* the reaction Ni(tmeda)Cl2* + AlH2* → Ni(tmeda)Cl* + AlH2Cl* on Al-terminated Ni2Al3(10-11), tmeda: tetramethylethylenediamine: harmonic transition-state theory on rev-vdW-DF2 (remark: this method missed its lab check on barriers; a lower path, on which other bonds change too, may exist) common logarithm of the rate constant of the forward reaction in s⁻¹ per site, at 200 °C and unit coverages 6.5, common logarithm of the rate constant of the forward reaction in s⁻¹ per site, at 300 °C and unit coverages 7.7, common logarithm of the rate constant of the forward reaction in s⁻¹ per site, at 400 °C and unit coverages 8.5, base-10 logarithm of the per-site reverse rate constant in s⁻¹ at 300 °C and unit coverages 3.2
* amorphous InGaZnO_x (In/Ga/Zn molar ratio 1/1/4), H atom (neighbours Zn at 1.75 Å (which has 3 O), Zn at 1.76 Å (3 O), Zn at 2.00 Å (2 O); nearest O at 2.79 and 2.86 Å) at an O vacancy holding one H (charge -1; as H on metal; the missing O was bonded to 1 In and 3 Zn; nearest metals Zn at 1.7 Å, Zn at 1.9 Å, Zn at 2.0 Å, In at 2.4 Å and Zn at 3.6 Å): r2SCAN (remark: such values missed their lab check, which had only other elements; a learned potential made the glass; it may ionize in a larger cell; metals trap two of the electrons, and in HSE06 such forms are almost never as stable as charge +1; includes a lasting rearrangement of the glass) ²H quadrupole coupling constant C_Q -0.032 MHz, EFG asymmetry parameter η 0.74
* rhombohedral barium titanate [#160], Ir atom occupying a Ba lattice site (Ir(Ba)): r2SCAN with HSE06 band edges (remark: spin-orbit coupling matters here, and is left out; less sure for a partly filled d or f shell; the host's gap is unsure) ε(4+/5+) − E_v 0.93 eV, E_c − ε(4+/5+) 3.02 eV, ε(3+/4+) − E_v 1.22 eV, E_c − ε(3+/4+) 2.74 eV, ε(+/3+) − E_v 1.30 eV, E_c − ε(+/3+) 2.66 eV
* non-crystalline In-Zn oxide of metal composition In:Zn = 1:5, O atom (of a hydroxyl; neighbours Zn at 2.01 Å (which has 4 O), Zn at 2.10 Å (4 O), In at 2.15 Å (5 O); H at 0.997 Å; 1.0 Å from the defect) at interstitial H (charge +1; as a hydroxyl; nearest metals Zn at 2.4 Å, Zn at 2.4 Å, Zn at 2.5 Å, Zn at 2.6 Å and Zn at 2.7 Å): LAK on r2SCAN geometries (remark: such values missed their lab check; a learned potential made the glass; includes a lasting rearrangement of the glass) C_Q (e²qQ/h) of ¹⁷O -4.51 MHz, EFG asymmetry parameter η 0.25
* SiH3F(ads) on HfSi(210) (Si-term., b < c < a): rev-vdW-DF2 nearest surface Hf distance from adsorbate Si 2.80 Å, shortest adsorbate-surface Si-Si bond length 2.87 Å, nearest surface Hf distance from adsorbate H 1.97 Å, F-Si bond length of the adsorbed species 1.63 Å, largest Si-H bond length inside the adsorbate 1.64 Å
* tetragonal SrTiO3(001) with SrO termination, initially bare, after exchange of 5.0 O/nm², each for 2 F, removal of one surface atom as TiF4(g), 1.21 nm² surface cell: r2SCAN+rVV10 (remark: not checked against measurements; a rebuilt layer, which a real surface needn't reach; an upper bound) energy cost of removal at the easiest site found, with any ligands abstracted from the surface 7.55 eV
* phosphorus vacancy near the heterointerface of pseudomorphic In0.5Ga0.5P grown on GaAs(001), 0.7 Å from interface 1 on the In0.5Ga0.5P side, at a site with 3 Ga and 1 In nearest neighbours: HISS (remark: one site in one model; a metastable level in HSE06; includes a wider rearrangement of the stack; not converged with the cell's size; the same calculation in HSE06 missed its lab check) thermodynamic charge-state transition energy (-2/-3) from the valence band top of GaAs 1.44 eV
* CCHCO* → CCHC* + O* on Ir(100): rev-vdW-DF2 C-O bond length in the transition state (breaking bond) 2.06 Å, imaginary frequency of the transition state (magnitude, rigid slab) 332 cm⁻¹, net adsorbate charge at the transition state from Bader analysis -1.10 e, ZPE difference between transition state and initial state -0.05 eV
* bare m-HfO2(001) surface, Cl atom (bonded to Hf, and to 2 Hf of the surface) of intact adsorbed HfCl4, adsorbed at an areal density of 0.95/nm²: HSE06 ΔSCF on r2SCAN+rVV10 geometries (remark: its lab check passed, but had no case like this; the surface is metastable, as it has a lower form; partly dissociated, with a bond stretched by over 18%; a bond of the surface opens) Cl 2p3/2 binding energy (referenced to the vacuum level of the adsorbate-free surface, calibrated to one measured line) 205.04 eV
* oxygen-vacancy–hydrogen complex near the interface of amorphous-HfO2-capped monolayer MoS2, 1.1 Å into the a-HfO2 from interface 1: TASK (remark: one site in one model; one charge is only metastable; includes a wider rearrangement of the stack; its depth differs with its charge; the same calculation in HSE06 missed its lab check) energy separation from the monolayer MoS2 VBM up to the (+1/-2) transition level 2.28 eV, energy separation from the monolayer MoS2 VBM up to the (-1/-2) transition level 2.34 eV, energy separation from the monolayer MoS2 VBM up to the (-2/-3) transition level 2.71 eV
* activated complex in the gas-phase protolytic reaction between Nb(CH3)3Cl2 and HI that yields Nb(CH3)2Cl2I and CH4, on the singlet potential energy surface: ωB97X-D3(BJ) interatomic distance R(H-C) of the incipient bond 1.57 Å, Mayer bond order (MBO) of the H–C bond being formed 0.19
* amorphous InGaZnO_x (In/Ga/Zn molar ratio 1/3/2), Ga atom (bonded to 4 O; 2.40 Å from the defect) at interstitial H (charge +1; as a hydroxyl; nearest metals Ga at 2.3 Å, Ga at 2.4 Å, Zn at 2.5 Å, Zn at 2.9 Å and Ga at 3.1 Å): r2SCAN (remark: not checked against measurements; a learned potential made the glass; includes a lasting rearrangement of the glass; without the cell's charged background, about 0.2 eV higher per unit of positive charge; with the core hole its sign may differ) initial-state chemical shift of the Ga 1s binding energy from its mean in the defect-free film 0.08 eV, change in the atom's initial-state Ga 1s binding energy on introducing the defect 0.10 eV
* MgF2(110) surface, ligand transfer F* + TiCl4 → Cl* + TiFCl3, which hands Cl to a top Mg atom (originally bonded to 5 F), 1.58 nm² surface cell: HSE06-D3(BJ)//r2SCAN+rVV10 (remark: r2SCAN+rVV10 missed its lab check on barriers; no saddle was found; the ligand ends on another atom) activation energy E_a, referenced to the adsorbed state 1.57 eV
* Ge–Si bond cleavage in Ge(OH)F2-SiH3 (a cluster model of SiGe) by HF2⁻ in aqueous solution, with 3 extra explicit water molecules and 1 M etchant, via an associative route: ωB97M-V/C-PCM//B3LYP-D4 (remark: this method missed its lab check) free energy of the pre-reaction complex with respect to the isolated reactants at 25 °C 14.4 kJ/mol, Gibbs free energy at 25 °C of adduct intermediate Int1 referenced to the infinitely separated reactants -3.6 kJ/mol, ΔG of the second intermediate vs. separated reactants (adduct, 25 °C) 42.9 kJ/mol, free energy of the third transition state (Ge-Si bond breaking with hydrogen transfer) with respect to the isolated reactants at 25 °C 141.7 kJ/mol, ΔG_PC relative to isolated reactants (T = 25 °C) -37.1 kJ/mol
* α-alumina [#167], La–O defect pair (La(Al)–O(i)), charge +2, spin 1, about C1 symmetry, nucleus: La with 11 O at 2.11 to 3.06 Å, part of the defect, 4.18 Å from the atom with the most spin: HSE06 Voronoi spin population of the atom 0.021 electrons, N_s↑ − N_s↓ in the atom's PAW sphere 0.002 electrons, atomic p spin population ρ_p (PAW sphere) 0.013 electrons, d-projected spin magnetization within the atom's PAW sphere 0.006 electrons, f-orbital spin population in the atom's PAW sphere 0.002 electrons
* cubic purple plague [#225], Ti atom occupying an Al lattice site (Ti(Al)): PBEsol on r2SCAN geometries (remark: not checked against measurements) dissolution energy of Ti with elemental bulk Ti and Al as reference states 0.58 eV
* α-quartz SiO2(10-10) with 7.6 vicinal silanols per nm², etch step (*O)2Si(OH)2 + H2O(g) + H2O(g) → (*O)Si(OH)3 + *OH + H2O(g) (H2O breaking the Si-O back bond, with a second H2O as the proton's relay; once the site has reacted with 1 H2O), 1.31 nm² surface cell: HSE06-D3(BJ)//r2SCAN+rVV10 (remark: r2SCAN+rVV10 missed its lab check on barriers; a higher saddle may lie on the way) forward barrier from the adsorbed state 1.83 eV, energy of the transition state with respect to the infinitely separated reactants 0.50 eV, reverse barrier from the adsorbed products 0.65 eV
* hexagonal ruthenium [#194], interstitial-substitutional O-P pair (P on the Ru site), cell with 96 lattice sites, defect–defect distance 2.98 Å, 3 bridging host atoms, O 4-fold coordinated to Ru: r2SCAN relaxation volume difference ΔΩ_rel (pair minus sum of isolated defects) 0.6 Å^3, largest displacement among the host lattice atoms 0.40 Å, net Bader charge of oxygen -0.96 e, closest O-Ru contact 1.87 Å, net Bader charge of phosphorus -0.34 e, closest P-Ru contact 2.50 Å
* wurtzite GaN [P63mc], Ca on Ga's site next to Fe on Ga's site, charge +1, spin 5/2, about Cs symmetry, nucleus: Ga with 4 N at 1.91 to 1.96 Å, 3.23 Å from the atom with the most spin, mean of 2 alike: PBEsol on HSE06 geometries (remark: the ground state is unsure; not a gapped ground state in this method) e²qQ/h for ⁶⁹Ga -14.8 MHz, Voronoi spin population of the atom 0.022 electrons
* sphalerite-type cadmium telluride, Cu atom occupying a Cd lattice site (Cu(Cd)), N↑ − N↓ equivalent to 1 μB at q = 0 and 0 μB at q = -1: HSE06 (remark: from an extrapolated curve; such barriers missed their lab check, and real ones can be far lower) classical h⁺ capture barrier (CCD curve crossing, q_initial = -1) 0.05 eV, Marcus barrier height for hole trapping at the defect with charge -1 0.03 eV
* beta-Si3N4 [P63/m], Si on N's site next to interstitial H, on the N site with 3 Si neighbours at a mean 1.74 Å, net spin 1 μB at charge +1 and 0 μB at charge 0: DD-r2SCAN (remark: one charge is never the lowest (negative U); such values missed their lab check) vertical luminescence energy for conduction-band electron capture, initial defect charge +1 3.54 eV, vertical absorption energy for exciting an electron from the defect at charge 0 to the conduction band 6.31 eV, E_em for hole capture at q = 0 (vertical, if radiative) 0.64 eV, vertical optical ionization energy, hole to the valence band, initial charge state +1 3.41 eV
* O vacancy near the interface of HfO2/SiO2 on Si(001), second SiO2/HfO2 interface (3), 0.8 Å into the amorphous SiO2, mixed site with 2 Hf and 1 Si bonds: HSE06 (remark: one site in one model; one charge is only metastable; the defect moves or rebonds away from this site; not converged with the cell's size; this method missed its lab check) (+2/0) charge transition level above the Si VBM -0.14 eV, trap level depth E_c − E_t for the +2/0 transition, relative to E_c of silicon 1.26 eV, trap energy E_T − E_V for the +2/0 transition, with respect to the a-HfO2 valence band 3.08 eV, E_CBM(a-HfO2) − ε(+2/0) 2.47 eV, trap energy E_T − E_V for the +2/0 transition, with respect to the a-SiO2 valence band 3.71 eV, E_CBM(a-SiO2) − ε(+2/0) 3.76 eV
* Si(100)-(2×1):H,OH with one of each on every dimer and all OH along the same edge of the row, F atom (bonded to Ta; F-Ta 1.85 Å) of intact adsorbed TaF5, adsorbed at an areal density of 0.85/nm²: PBEsol ΔSCF on r2SCAN+rVV10 geometries (remark: not checked against measurements; the surface is metastable, as it has a lower form; less sure, as electrons probably drifted into a level that the hole pulls down) core-level F 1s binding-energy shift relative to F bonded to Ta in gaseous TaF5, a mean over 5 such atoms -2.33 eV
* Ta(110) with 0.8×10¹⁴ Br/cm² on its terrace, etch step *TaBr3 + *Br → TaBr4(g) (the Ta is an adatom, and takes Br from the terrace), 1.23 nm² surface cell: rev-vdW-DF2//r2SCAN+rVV10 (remark: not checked against measurements) energy of reaction forming the adsorbed product, lowest-energy structure found 0.47 eV
* cubic gallium arsenide, Si–vacancy defect pair (Si(Ga)–Va(Ga)), charge 0, Cs symmetry, local vibrational mode: the 3rd highest of 3: RPBE at r2SCAN's lattice (remark: the ground state's spin is unsure) ω_harm (64-site cell, 1 k-point) 354 cm⁻¹
* anatase TiO2 [I41/amd], N on O's site next to Y on Ti's site, charge +1, spin 1/2, about Cs symmetry, nucleus: Y with 5 O at 2.12 to 2.26 Å and 1 N at 2.42 Å, part of the defect, 2.42 Å from the atom with the most spin: r2SCAN on HSE06 geometries (remark: the isotropic part lacks core polarization) isotropic HFCC of ⁸⁹Y 5.69 MHz, Y-89 axial HFCC b (A∥ = a_iso + 2b) -0.61 MHz
* monoclinic ZrO2 [P21/c], Ag on Zr's site, charge +2, spin 1/2, about C1 symmetry, nucleus: O with 4 Zr at 2.16 to 2.28 Å, 2.54 Å from the atom with the most spin: HSE06 (remark: a lower, rearranged state exists) atomic p spin population ρ_p (PAW sphere) 0.024 electrons
* amorphous In-Ga oxide (In:Ga = 1:1), defect-free: HSE06 on r2SCAN geometries (remark: such values missed their lab check; a learned potential made the glass) ¹⁷O ⟨abs(C_Q)⟩ (mean over 8 quenched cells) 4.37 MHz, lower end of the range of mean ¹⁷O C_Q magnitudes across 8 quenched samples 4.10 MHz, ¹⁷O ⟨abs(C_Q)⟩ (max over 8 quenched cells) 4.62 MHz, 1σ sample-to-sample spread in the mean absolute ¹⁷O quadrupolar coupling constant C_Q across 8 quenched samples 0.19 MHz, mean size of the quadrupole coupling C_Q of ⁷¹Ga, mean over 8 quenched samples 17.2 MHz, gallium-71 mean absolute C_Q (min of 8 quenched samples) 15.9 MHz
* amorphous In-Ga oxide (In:Ga = 3:1), In atom (bonded to 6 O at 2.07 to 2.37 Å), defect-free, quenched sample 7: LAK on r2SCAN geometries (remark: such values missed their lab check, which had only other elements; a learned potential made the glass) ¹¹⁵In NQCC (C_Q) -195 MHz
* Si-doped InSb (F-43m, 2.3×10²⁰ cm⁻³, 1.56% of In sites substituted), neutral dopants in a periodic supercell, lattice constants fixed at the undoped r2SCAN+rVV10 values, without SOC: r2SCAN (remark: not checked against measurements) doping-induced valence band edge shift (aligned at the host cores) -0.022 eV, unfolded spectral weight of the valence band maximum 98 %, VBM weight on Si 0.1 %, change in CBM energy due to doping, with the host atom cores as reference -0.093 eV, Bloch character retained by the conduction band edge 92 %, Si contribution to the conduction band minimum 1.9 %
* first-order saddle point on the gas-phase ligand-exchange pathway from WF6 + Ga(CH3)3 to W(CH3)F5 + Ga(CH3)2F, on the singlet potential energy surface: ωB97X-V interatomic distance R(Ga-F) of the incipient bond 2.15 Å, Mayer bond order (MBO) of the Ga–F bond being formed 0.18
* bare CoO(100), ligand transfer O* + SO2Cl2 → O-SO2Cl* + Cl*, which hands Cl to a top Co atom (originally bonded to 5 O), 1.42 nm² cell: rev-vdW-DF2//r2SCAN+rVV10 (remark: not checked against measurements; includes a rearrangement of the surface) energy of the product relative to the separated reactants -2.29 eV